DFT results

Formula; Space group; Theory; Remark; Formation energy [eV per atom]
Cu2IrAg; P4/mmm; r²SCAN+SOC; -; 0.16
HfNiCuIn; F-43m, no. 216; mBEEF; -; -0.38
Cd2HgS2Te; I-4m2, no. 119; RPA@r²SCAN; -; -0.51
Ag3AuSn; Cm, no. 8; MACE-MPA-0 (machine-learned potential); -; -0.05
InScB2P4; I-42m, no. 121; HSE; doubtful: it includes the strain energy of another functional's geometry; -0.25
Hf2SiP3; P-4m2, no. 115; TM; doubtful: it includes the strain energy of another functional's geometry; -0.97
Hf3Ru2Pt; P4/mmm; HSE; -; -0.98
InAl4PSb4; I-4, no. 82; r²SCAN; -; -0.33
In2MnCdF6; Fm-3m; HSE; not the ground state; -2.20
SrIn2SnO6; R3, no. 146; HSE; -; -1.89
Li2ZnThTe4; P2/m, no. 10; optB86b-vdW; doubtful: it includes the strain energy of another functional's geometry; -0.84
YInSe2; R3m, no. 160; r²SCAN; -; -1.50
CaRhSi; P4/nmm, no. 129; SevenNet-0 (machine-learned potential); -; -0.90
TiNbS3Se; Cm; optB88-vdW; doubtful: it includes the strain energy of another functional's geometry; -1.37
InGa4PBi4; R3m; GGA-PBEsol; -; 0.06
Ga8PAs5Sb2; R3m; r²SCAN; -; -0.37
SrBaBr2; R-3m, no. 166; RPA@r²SCAN; -; -1.75
Cd4Al; Immm, no. 71; optPBE-vdW; -; 0.07
CsTaOBrCl3; P1, no. 1; HSE06+D3(BJ); -; -2.00
Hf2ZrLiN; P4/mmm; DFT-LDA; -; -0.74
TaMo3CN; Cm, no. 8; r²SCAN+SOC; doubtful: it includes the strain energy of another functional's geometry; -0.31
Ti2GeN; P63/mmc, no. 194; optB88-vdW; -; -1.30
Sc2TiAlN; P4/mmm; r²SCAN; -; -1.13
InGa2B2Bi5; R3m, no. 160; WC; doubtful: it includes the strain energy of another functional's geometry; 0.50
VTa2Nb2; C2/m; PET-OMAD-S (machine-learned potential); -; 0.05
MgAgZn2Se4; I-42m; r²SCAN+SOC; -; -0.72
Hf2Zr2GeSi; C2, no. 5; rev-vdW-DF2; -; -0.75
Ti3NbRu; R3m, no. 160; SCAN; doubtful: it includes the strain energy of another functional's geometry; -0.36
MoAuSe4; P2/m, no. 10; GGA-PBEsol; -; -0.18
Cr2MoVN4; P3m1, no. 156; r²SCAN; -; -0.67
Ru2Rh4In5Ga; I4mm, no. 107; GGA-PBEsol; -; -0.32
TiNb3; P4/nmm, no. 129; HSE; -; 0.05